At the DFT-PBEsol level, a (100) film of HfZrMo (about 8 Å thick, with Ti for the outermost Zr) shows a mean nearest-neighbour (NN) spacing of 2.686 angstrom, a thickness d from the bottommost to the topmost atom of 6.446 angstrom and a substituent–host NN distance in the slab of 2.578 angstrom.